Q: What does DFT (r2SCAN) give for the (100) surface of YSc5N6 (space group C2/m) (13.8 Å film)?
A: The electron affinity (EA) is 3.58 eV.